Calculations on Ti2NbBi (P42/mmc) with DFT (r2SCAN) yield a volume of 19 Å3/atom.